Simulation summary

Q: What does HSE06+SOC give for holes in tetragonal ZnP4 [P41212]?
A: The highest power factor over relaxation time (300 K) is 31 ×10¹⁰ W/(m K² s), the highest power factor over relaxation time (600 K) is 57 ×10¹⁰ W/(m K² s) and the highest power factor over relaxation time (900 K) is 73 ×10¹⁰ W/(m K² s).

Task: estimate the HSE06+SOC result for holes in trigonal TiHf2Ba3O9 [P-3m1].
Answer: highest power factor over relaxation time (300 K) 36 ×10¹⁰ W/(m K² s), highest power factor over relaxation time (600 K) 61 ×10¹⁰ W/(m K² s) and highest power factor over relaxation time (900 K) 76 ×10¹⁰ W/(m K² s)

Q: What does HSE06+SOC give for holes in SrAlB3O7 [Cmme]?
A: The highest power factor over relaxation time (300 K) is 19 ×10¹⁰ W/(m K² s), the highest power factor over relaxation time (600 K) is 34 ×10¹⁰ W/(m K² s) and the highest power factor over relaxation time (900 K) is 38 ×10¹⁰ W/(m K² s).

Task: estimate the HSE result for electrons in rhombohedral DyLiS2 [R-3m].
Answer: highest power factor over relaxation time (300 K) 11 ×10¹⁰ W/(m K² s), highest power factor over relaxation time (600 K) 31 ×10¹⁰ W/(m K² s) and highest power factor over relaxation time (900 K) 55 ×10¹⁰ W/(m K² s)

Q: What does r2SCAN+SOC give for electrons in Zn3InAlO6 [R3m]?
A: The highest power factor over relaxation time (300 K) is 2.1 ×10¹⁰ W/(m K² s), the highest power factor over relaxation time (600 K) is 5.7 ×10¹⁰ W/(m K² s) and the highest power factor over relaxation time (900 K) is 9.6 ×10¹⁰ W/(m K² s).

Task: estimate the HSE06+SOC result for electrons in triclinic C16H20FeN14S2 [P-1] (remark: The electrons are so heavy that they may hop rather than move in bands, which the calculation assumes).
Answer: highest power factor over relaxation time (300 K) 2.3 ×10¹⁰ W/(m K² s), highest power factor over relaxation time (600 K) 1.9 ×10¹⁰ W/(m K² s) and highest power factor over relaxation time (900 K) 2.0 ×10¹⁰ W/(m K² s)

Task: estimate the r2SCAN+SOC result for electrons in SrV2O6 [P-31m].
Answer: highest power factor over relaxation time (300 K) 22 ×10¹⁰ W/(m K² s), highest power factor over relaxation time (600 K) 41 ×10¹⁰ W/(m K² s) and highest power factor over relaxation time (900 K) 53 ×10¹⁰ W/(m K² s)

Q: What does r2SCAN+SOC give for electrons in triclinic C10H18CaO5 [P-1] (remark: The electrons are so heavy that they may hop rather than move in bands, which the calculation assumes)?
A: The highest power factor over relaxation time (300 K) is 2.9 ×10¹⁰ W/(m K² s), the highest power factor over relaxation time (600 K) is 3.0 ×10¹⁰ W/(m K² s) and the highest power factor over relaxation time (900 K) is 2.7 ×10¹⁰ W/(m K² s).

Q: What does HSE06+SOC give for electrons in orthorhombic CdCa2As2 [Cmc21]?
A: The highest power factor over relaxation time (300 K) is 6.0 ×10¹⁰ W/(m K² s), the highest power factor over relaxation time (600 K) is 20 ×10¹⁰ W/(m K² s) and the highest power factor over relaxation time (900 K) is 38 ×10¹⁰ W/(m K² s).

Task: estimate the HSE06+SOC result for electrons in TlBiS2 [R-3m].
Answer: highest power factor over relaxation time (with a coefficient of at least 100 microvolt per K, 300 K) 1.4 ×10¹⁰ W/(m K² s), highest power factor over relaxation time (with a coefficient of at least 100 microvolt per K, 600 K) 17 ×10¹⁰ W/(m K² s) and highest power factor over relaxation time (with a coefficient of at least 100 microvolt per K, 900 K) 38 ×10¹⁰ W/(m K² s)

Q: What does r2SCAN+SOC give for electrons in tetragonal ZrSrO3 [I4/mcm]?
A: The highest power factor over relaxation time (300 K) is 12 ×10¹⁰ W/(m K² s), the highest power factor over relaxation time (600 K) is 39 ×10¹⁰ W/(m K² s) and the highest power factor over relaxation time (900 K) is 71 ×10¹⁰ W/(m K² s).

Q: What does HSE06+SOC give for electrons in GeSiO4 [I-4]?
A: The highest power factor over relaxation time (300 K) is 3.0 ×10¹⁰ W/(m K² s), the highest power factor over relaxation time (600 K) is 8.4 ×10¹⁰ W/(m K² s) and the highest power factor over relaxation time (900 K) is 15 ×10¹⁰ W/(m K² s).